compound; symmetry; case; functional; remark; spin-up minus spin-down electron count in the atom's Voronoi cell [electrons]
4H-silicon carbide; -; fluorine interstitial defect neighboring an aluminum dopant on a silicon site, 4H polytype, charge -1, spin 1/2, on the hexagonal site of Si, about C1 symmetry, nucleus: Si with 1 F at 1.83 Å and 4 C at 1.90 to 1.93 Å, 1.9 Å from the atom with the most spin; PBEsol on HSE06 geometries; this charge is never the stable one; -0.004
monoclinic hafnia; P21/c, monoclinic; nitrogen interstitial defect neighboring a tantalum dopant on a hafnium site, charge -3, spin 1/2, about C1 symmetry, nucleus: Ta with 6 O at 1.98 to 2.33 Å and 1 N at 2.10 Å, part of the defect and with the most spin; PBEsol on HSE06 geometries; -; 0.544